VSeTe, 2D form, in-plane uniaxial ε = +3%, ⊥ shortest lattice translation by DFT-PBE (remark: doubtful) → work function φ 5.22 eV
NbSSe, sheet by DFT-r2SCAN (remark: doubtful) → work function φ 6.01 eV
Pd₅AlI₂, 2D form, in-plane uniaxial ε = +1.5%, ⊥ shortest lattice translation by DFT-PBE → work function φ 4.28 eV
NbWTe₄, 2D form by DFT-PBEsol → work function φ 5.01 eV
ZrTe2, sheet, +1% uniaxial strain along a shortest lattice vector, other dimensions held by DFT-PBE → work function φ 4.90 eV
MnFeI₄, 2D form by DFT-PBEsol (remark: not the ground state) → work function φ 4.99 eV
MoTe2, sheet, +3% biaxial strain in its plane by DFT-PBEsol → work function φ 4.71 eV
ZrTiS₂Se₂, 2D form, uniaxially strained by +1% along a shortest lattice vector by DFT-PBEsol → work function φ 5.45 eV
HfSnS₂Te₂, 2D form, in-plane uniaxial ε = +3%, ⊥ shortest lattice translation by DFT-PBE (remark: doubtful) → work function φ 5.32 eV
HfSnSe4, sheet by DFT-PBE → work function φ 5.75 eV
PbSnGeTe₄, 2D form by MS2 (remark: doubtful) → work function φ 5.17 eV
VS₂, 2D form by DFT-r2SCAN → work function φ 5.61 eV
WReS4, sheet by PW91 → work function φ 4.35 eV
Ti3Se4Te2, sheet by RPBE+SOC (remark: doubtful) → work function φ 5.28 eV
ZrTaSe₄, 2D form, both in-plane lattice constants changed by +3.2% by DFT (LDA) → work function φ 5.22 eV
WMoTe₄, 2D form, both in-plane lattice constants changed by +1.5% by DFT-PBE → work function φ 4.51 eV
PdNb2Te6, sheet by DFT-PBEsol → work function φ 4.62 eV
TaVNb2S8, sheet, +2.4% biaxial strain in its plane by WC → work function φ 5.56 eV
VZrS₂Se₂, 2D form by DFT (LDA) → work function φ 5.77 eV
VMoSe₄, 2D form by DFT-PBE → work function φ 5.43 eV
InSbSe₃, 2D form by DFT-r2SCAN → work function φ 5.53 eV
NbW3S8, sheet by RPBE → work function φ 5.61 eV
TiSnS₂Se₂, 2D form by DFT-PBEsol (remark: doubtful) → work function φ 5.83 eV
NiO, sheet, +1.6% uniaxial strain in its plane, at right angles to a shortest lattice vector, other dimensions held by DFT-PBE → work function φ 4.95 eV